With r²SCAN, we obtain for neutral interstitial Ca in VInCaF$_{6}$ (P312) (27-site supercell) a net μ$_{spin}$ per cell of 8 μB and a highest spin moment of any atom of 2.547 μB. With HSE06, we obtain for Al$_{2}$NiSc(001) surface (Cmcm) (film 13.3 angstroms in thickness) a mean density of states in a window of roughly ±0.2 eV centred on E$_{F}$ of 0.311 states/eV per atom. With r²SCAN+rVV10, we obtain for AlAg$_{2}$Ti(110) surface (P4/mmm) (film 8.4 angstroms in thickness) a computed band gap of 0.00 eV. Calculations on InMgPt$_{4}$La$_{4}$ (P4/m) with HSE03 yield a mean density of states in a window of roughly ±0.4 eV centred on E$_{F}$ of 0.575 states/eV per atom. With PET-MAD-S 1.6 (machine-learned potential), we obtain for In$_{3}$Ir$_{2}$Ti$_{3}$ (P-62m) an elastic stiffness c44 of 69.25 GPa, a ν$_{H}$ of 0.302, a longitudinal acoustic velocity (polycrystalline average) of 4.675 km/s, a transverse sound velocity v$_{t}$ of the polycrystalline aggregate of 2.491 km/s and a Debye temperature from elastic constants of 317.9 K. With PBEsol, we obtain for AlPtLaSi$_{2}$ (I4mm) a mean density of states in a window of roughly ±0.2 eV centred on E$_{F}$ of 0.363 states/eV per atom, a Voigt–Reuss–Hill shear modulus of 55.22 GPa, a modulus of elasticity (Hill average) of 143.2 GPa, an elastic stiffness c11 of 180.7 GPa, an elastic stiffness c12 of 72.40 GPa and an elastic stiffness c13 of 88.11 GPa. With vdW-DF-cx, we obtain for In$_{3}$Ca$_{2}$ (Fdd2) a mean density of states in a window of roughly ±0.4 eV centred on E$_{F}$ of 0.479 states/eV per atom. Calculations on a (0001)-oriented film of CuAg$_{4}$ (film thickness ~11 Å, {111}-oriented with respect to the parent cubic axes, Au in place of the outermost Ag) with r²SCAN yield a computed band gap of 0.00 eV. With r²SCAN, we obtain for VTi$_{2}$Ge$_{6}$(001) surface (C222) (film 13.4 angstroms in thickness) a mean distance to the closest neighbouring atom of 2.590 Å, a film thickness t from the outermost nuclear positions of 11.26 Å and a minimum distance between any two atoms of 2.577 Å. With N12, we obtain for VWZr$_{2}$C$_{4}$(11-20) surface (R3m) (film 4.7 angstroms in thickness) a computed band gap of 0.00 eV. With r²SCAN+rVV10, we obtain for Ni4Cu4AlIn5 (Amm2) (remark: doubtful: it includes the strain energy of another functional's geometry) an E$_{f}$ of -0.07 eV/atom. With PET-OMAD-S (machine-learned potential), we obtain for Mg$_{3}$SbAs$_{5}$ (Cc) a K$_{0}$ of 53 GPa. With LDA, we obtain for Hg substituting for Au in Au3Ag3Al2 (P-62m) (1 in 9) (remark: doubtful: it includes the strain energy of another functional's geometry) a substitutional energy of 0.90 eV. With HSE06, we obtain for O substituting for F (next to 1 Na and 2 Y) in NaLiY2F8 (Cmcm) (1 in 16) a computed largest E$_{g}$ near the Fermi energy of 4.218 eV, a computed gap between the highest occupied and lowest unoccupied levels of 3.745 eV, a net μ$_{spin}$ per cell of 1 μB and a highest spin moment of any atom of 0.861 μB. With PBEsol, we obtain for ordered ScAs$_{0.5}$Sb$_{0.5}$(110) surface (P4/mmm) (film 11.2 angstroms in thickness) a mean density of states in a window of roughly ±0.2 eV centred on E$_{F}$ of 0.114 states/eV per atom. With HSEsol, we obtain for SnCo$_{2}$Zr$_{2}$(100) surface (P4/mbm) (film 7.1 angstroms in thickness) a WF of 3.51 eV. With SOGGA, we obtain for Nb-site Co in Nb$_{3}$Se$_{4}$ (P6$_{3}$/m) (sublattice concentration 1/12) (remark: doubtful: it includes the strain energy of another functional's geometry) a substitutional energy of 2.01 eV. With PBEsol, we obtain for NiSeS(001) surface (P2$_{1}$3) (film 5.7 angstroms in thickness) a surface energy of 0.36 J/m2. Calculations on Al-site Bi in rhombohedral perovskite AlLaO$_{3}$ (sublattice concentration 1/8) with TM (remark: doubtful: it includes the strain energy of another functional's geometry) yield a substitutional energy of 8.98 eV. With PET-OMat-S (machine-learned potential), we obtain for Cu$_{4}$Ag$_{5}$(010) surface (Fmm2) (film 11.8 angstroms in thickness) a surface energy of 0.91 J/m2. Calculations on AuKSe(010) surface (Cmcm) (film 16.3 angstroms in thickness) with optB86b-vdW (remark: doubtful: it includes the strain energy of another functional's geometry) yield a surface energy of 0.32 J/m2. With HSE06, we obtain for BiCu$_{3}$Se$_{4}$(010) surface (Pmn2$_{1}$) (film 13.7 angstroms in thickness) a WF of 5.10 eV. Calculations on Te-site Se (5-fold site) in RbCsTe$_{3}$ (Cc) (sublattice concentration 1/18) with BLYP (remark: doubtful: it includes the strain energy of another functional's geometry) yield a substitutional energy of 0.01 eV. Calculations on neutral F at an interstitial site in Cu$_{2}$SrB$_{2}$O$_{6}$ (I4/mcm) (44-site supercell) with PBEsol+DMFT (remark: not the ground state) yield a maximum long-time d-shell magnetic moment in the paramagnetic phase of 0.948 μB and a maximum instantaneous local moment of a d shell of 0.982 μB.